rhombohedral Ir3 Ni1 Np2 [R-3m, #166] / r²SCAN / ΔH_f: -0.7 eV atom⁻¹
orthorhombic Au3 Ba1 Cd2 [Cmcm, #63] / r²SCAN / ΔH_f: -0.5 eV atom⁻¹
tetragonal O6 Ru1 Sb2 [P4_2/mnm, #136] / r²SCAN / ΔH_f: -1.3 eV atom⁻¹
Y2RuCd [P4/mmm] / r²SCAN+rVV10 / ΔH_f: -0.4 eV atom⁻¹
tetragonal Hg5 Se4 Te1 [I-4, #82] / r²SCAN+rVV10 / ΔH_f: -0.2 eV atom⁻¹
hexagonal P1 Sb1 Sc2 [P6_3/mmc, #194] / r²SCAN+rVV10 / ΔH_f: -1.4 eV atom⁻¹
orthorhombic Cd1 O2 Rb2 [Pbcn, #60] / r²SCAN / ΔH_f: -1.2 eV atom⁻¹
Sr3Bi2O [Cmcm] / r²SCAN / ΔH_f: -1.6 eV atom⁻¹